DFT results

Q: What does DFT (PBEsol) give for Zn4LaCe (Imm2, orthorhombic)?
A: The maximum distance from La to its first-shell neighbors is 3.820 Å.

Task: estimate the DFT (PBEsol) result for LaP5 (P21/m) (+0.75% biaxial strain in the (001) plane) (remark: doubtful: this method may have relaxed the cell to another structure than the given one).
Answer: maximum distance from La to its first-shell neighbors 3.295 Å and (001) out-of-plane strain -0.318 %

Task: estimate the DFT (PBEsol) result for TiLa2CaO6 (P2_1/c, monoclinic) (+0.75% uniaxial deformation along [010]).
Answer: maximum distance from La to its first-shell neighbors 2.949 Å and strain averaged over the two transverse directions -0.251 %

Task: estimate the DFT (PBE) result for LaLuO3 (P3m1) (+2.4% biaxial strain in the (0001) plane) (remark: doubtful).
Answer: maximum distance from La to its first-shell neighbors 2.640 Å

Q: What does DFT (PBE) give for Nb2YLaO8 (C2, monoclinic) (-1% uniaxial deformation along [010])?
A: The maximum distance from La to its first-shell neighbors is 2.511 Å and the strain averaged over the two transverse directions is 0.174 %.

Task: estimate the DFT (PBE) result for LaKSi4 (Pmmm, orthorhombic) ((100) plane strained biaxially by +3%).
Answer: maximum distance from La to its first-shell neighbors 3.445 Å and (100) out-of-plane strain -1.257 %

Task: estimate the DFT-LDA result for orthorhombic TaLaO4.
Answer: maximum distance from La to its first-shell neighbors 2.852 Å

Q: What does DFT (PBEsol) give for Ag2La (Imma, orthorhombic)?
A: The maximum distance from La to its first-shell neighbors is 3.630 Å.

Task: estimate the DFT (PBEsol) result for Ga2NiLa (Cmmm, orthorhombic).
Answer: maximum distance from La to its first-shell neighbors 3.350 Å

Q: What does DFT (PBEsol) give for LaAlO3 (Imma) (-1% biaxial strain in the (001) plane)?
A: The maximum distance from La to its first-shell neighbors is 2.938 Å and the (001) out-of-plane strain is 0.569 %.

Q: What does r2SCAN meta-GGA give for Ba2LaNbO6 (C2/m) (-2.4% biaxial strain in the (010) plane)?
A: The maximum distance from La to its first-shell neighbors is 2.384 Å and the (010) out-of-plane strain is 2.177 %.

Task: estimate the DFT (PBE) result for RuAlLa (Imma, orthorhombic) ((001) plane strained biaxially by +1.5%).
Answer: maximum distance from La to its first-shell neighbors 2.776 Å and (001) out-of-plane strain -1.450 %